Calculated properties

According to HISS+SOC, RbCsSiH6 (space group F-43m, cubic) (remark: doubtful: it includes the strain energy of another functional's geometry) has a mixing enthalpy with respect to Fm-3m Cs2SiH6 and Fm-3m Rb2SiH6 of 4.392 meV per atom.